RPBE at r2SCAN's lattice predicts that the Si_Hf–Mg_Hf complex in HfZrO4 (Pc) (orthorhombic (polar), alternately stacked (001) planes of Hf and Zr, defect charge -2, C1 point symmetry) has an interatomic distance d_Si–O from the defect Si, averaged over 3 adjacent O atoms of 1.642 Å.